First-principles data

- AuBa₈N₂ (space group C2/m): r2SCAN+rVV10 C44 4.8 GPa, C55 5.1 GPa, C66 5.1 GPa, C15 0.5 GPa, C25 1.1 GPa, C35 2.0 GPa
- VS (space group P6̄m2): r2SCAN C11 270 GPa, C12 56.7 GPa, C13 46.0 GPa, C33 371 GPa, C44 126 GPa
- MnY₃O₇ (space group C222₁): r2SCAN+U C44 99.2 GPa, C55 97.0 GPa, C66 82.1 GPa
- Cr₄Ga₂O₉ (space group P3̄c1): r2SCAN+U C11 393 GPa, C12 165 GPa, C13 161 GPa, C33 359 GPa, C44 131 GPa, C14 -0.2 GPa
- Zr2CuAl2 (space group C2/m): r2SCAN C46 -2.8 GPa
- Sn₄Ag₂Sr₃ (space group C2/m): r2SCAN C11 66.7 GPa, C12 42.2 GPa, C13 26.0 GPa, C22 88.4 GPa, C23 18.2 GPa, C33 73.8 GPa
- CaV₂O₁₀P₂ (space group Fdd2): r2SCAN+U C11 163 GPa, C12 68.8 GPa, C13 98.3 GPa, C22 222 GPa, C23 80.4 GPa, C33 259 GPa
- Al₅Ag₂Sr (space group Immm): r2SCAN C11 136 GPa, C12 46.5 GPa, C13 33.4 GPa, C22 146 GPa, C23 50.8 GPa, C33 145 GPa
- Pt₂B (space group Fddd): r2SCAN C44 13.3 GPa, C55 21.2 GPa, C66 147 GPa
- TiNi6Al5 (space group Immm): r2SCAN C11 312 GPa, C12 149 GPa, C13 68.8 GPa, C22 231 GPa, C23 148 GPa, C33 311 GPa
- MgCrSF5 (space group P-1): r2SCAN+U C11 118 GPa, C12 31.9 GPa, C13 18.2 GPa, C22 84.6 GPa, C23 26.2 GPa, C33 138 GPa
- PtEuSb (space group Pnma): r2SCAN C44 52.8 GPa, C55 47.4 GPa, C66 38.2 GPa